Simulation summary

Compound; Space group; System; Theory; Mean outward relaxation of the nearest neighbours around the defect [angstrom]; Maximum host-atom displacement Δr_max [angstrom]
InAlAsBi; No. 6; neutral Bi on the In site (site 1 of 2), 32-atom cell; r²SCAN; 0.154; 0.304